Computed values

pristine (001) facet of monoclinic-phase HfO2, ordered monolayer of the alcohol C12H26O (R-OH → RO* + H*, R = dodecyl, H* on a surface anion) by rev-vdW-DF2 (remark: this kind of calculation missed its lab check; at one density or more, includes a rearrangement of the surface) → energetically most favourable coverage on a per-molecule basis, of 2.53 and 3.79 2.53 molecules/nm²
an isolated pair of neutral Mo and Ba atoms, lowest electronic state found, relative to the separate atoms by scalar-relativistic Hartree-Fock (remark: not checked against measurements) → interaction energy at a separation of 1.4 Å 57.53 eV, interaction energy at a separation of 1.5 Å 38.85 eV, interaction energy at a separation of 1.6 Å 26.51 eV, interaction energy at a separation of 1.8 Å 12.96 eV, interaction energy at a separation of 2 Å 7.045 eV, interaction energy at a separation of 2.2 Å 4.217 eV
CH3O on the Ni/Si-terminated (111) surface of NiSi by RPBE//rev-vdW-DF2 (remark: the same calculation in rev-vdW-DF2 missed its lab check) → formation energy (gas-phase references: CH4, H2O, H2) 0.23 eV
gas-phase silyl group transfer between WO2Cl2 and SiH4 producing WO2(SiH3)Cl and HCl by ωB97X-D3(BJ) → activation entropy at 298 K and 1 bar relative to the separated reactants on the singlet surface -132.6 J/(mol K), ZPE correction to the singlet barrier height measured from the isolated reactants -2.6 kJ mol⁻¹
gas-phase dissociation CHCl=CHCl → CHClCCl + H, parent molecule: (Z)-1,2-dichloroethylene by PBE0-D3(BJ)//ωB97X-D3(BJ) (remark: not checked against measurements) → BDE(0 K) 4.49 eV
the gas-phase dissociative ionization e⁻ + SbOF → SbO + F⁺ + 2 e⁻ by CCSD(T)//ωB97X-D3(BJ) (remark: not checked against measurements) → thermochemical onset at 0 K 22.03 eV
polar orthorhombic (Pca21) HfO2 with Sc on 12.5% of the cation sites and compensating vacancies on 3.12% of the O sites, (111) film at -2% biaxial strain, one quasi-random Hf28Sc4O62 cell, single domain, axis 1 the long one and 3 along the polarization as counted from fluorite by GGA-PBEsol (remark: not checked against measurements) → C11 389 GPa, C22 399 GPa, C33 392 GPa, C23 141 GPa, C13 127 GPa, C12 165 GPa
BaPdSn3 (I4mm, no. 107), r2SCAN-relaxed structure by r²SCAN → mean Fermi velocity v_F 8.41 ×10⁵ m/s